Calculated properties

In2Ga2PSbAs2 (C2) was studied in PBE, where its energy relative to the composition-weighted average of In2Ga2PAs3 and In2Ga2PSb3 in their C2 forms equals 6.619 meV/atom.